Simulation summary

formula	symmetry	case	experimental value	theory	remark	electron affinity (EA) [eV]
In2GaP3	Imm2	(100) surface, 4.0 Å film	-	PBEsol	-	3.70
BiSbS3	#8	two-dimensional (2D) nanosheet, 2L	-	LAK	doubtful	4.87
chalcopyrite ZnSnAs2	I-42d	(110) surface, 10.3 Å film	-	SCAN	-	4.58
NbTaLi2O6(11-20) surface	#148	10.4 Å thick film	-	PBEsol	doubtful: the cells may differ in a second way, such as a distortion that only some of them made, so their differences needn't come from the stated change	3.82
B3 magnesium oxide(110) surface	-	6.5 Å thick film	MgO (Fm-3m): electron affinity 1 eV	HSE06+D3(BJ)	-	2.29
AlGaBiInSb4(100) surface	#82	6.4 Å thick film	-	PBEsol	-	4.15
Pt3SeS5	-	two-dimensional (2D) nanosheet	-	r2SCAN	doubtful	4.75
InAl4As4Sb	Imm2	(010) surface, 8.2 Å film	-	LDA	-	4.40
rucklidgeite (Bi2PbTe4)	-	two-dimensional (2D) nanosheet, 2L	-	LDA	-	4.66
Al6Te2SSe3	-	Sb(Se) (site 2 of 2) in a sheet, site fraction 1/9	-	HSEsol	-	4.83
w-boron nitride(11-20) surface	-	6.4 Å thick film	BN (cubic, F-43m): electron affinity -0.3 eV	PBEsol	-	2.97
lithium zinc nitride	-	thin (110)-oriented layer, thickness ≈ 10 Å	-	rSCAN	-	3.16
chalcopyrite SnMgAs2(110) surface	#122	6.5 Å thick film	-	PBE	-	4.59
β-Sn3N4	P63/m	(0001) surface, 3.4 Å film	-	PBE	-	4.80
Ga2TeSe	#160	two-dimensional (2D) nanosheet, 3L	-	revPBE+D3(BJ)	doubtful	3.71
rock-salt ScN	Fm-3m	(001) surface, 13.6 Å film	-	r2SCAN	-	3.40
MgNSe3	#148	two-dimensional (2D) nanosheet, layer count 1	-	PBE+D3(BJ)	-	5.33
wurtzite boron phosphide(10-10) surface	-	11.1 Å thick film	-	HSEsol	-	4.23
CuPt-ordered In2PAs(11-20) surface	-	4.3 Å thick film	-	PBE	-	3.56
RbCsO2(100) surface	#44	4.2 Å thick film	-	PBE+D4	-	0.99
BiSbTe3	#160	two-dimensional (2D) nanosheet, 3L	-	PBE+D3(BJ)	doubtful	4.35
ScSb3Se2Te4	-	sheet	-	HSE06	doubtful	3.92
A-type Lu2O3	P-3m1	(0001) surface, 17.3 Å film	Lu2O3 (Ia-3): electron affinity 2 eV	PBE+D3	-	2.63
HgCdTe2(11-20) surface	#156	11.5 Å thick film	-	rSCAN	-	4.22